Calculated properties

CdSTe₂Zn₂ [No. 156], neutral vacant Cd site, supercell size: 24 atoms, reference: pure elements | DFT (r2SCAN) | ΔEf: 3.33 eV